Computed values

Q: What does r2SCAN with half a core hole give for an O atom (of a hydroxyl; neighbours Ga at 2.00 Å (which has 4 O), Zn at 2.04 Å (4 O), Zn at 2.10 Å (4 O); H at 0.983 Å; 0.98 Å from the defect) at interstitial H (charge +1; as a hydroxyl; nearest metals Ga at 2.4 Å, Zn at 2.4 Å, Zn at 2.6 Å, Zn at 2.9 Å and Zn at 3.2 Å) in amorphous InGaZnO4 (cooled at 270 K/ps) (1 eV broadening, energy scale calibrated to ZnO's measured peak) (remark: not checked against measurements; a learned potential made the glass)?
A: The peak cross-section of the O K-edge absorption (1st of 2 peaks) is 1.50 Mb and the peak cross-section of the O K-edge absorption (2nd of 2 peaks) is 1.46 Mb.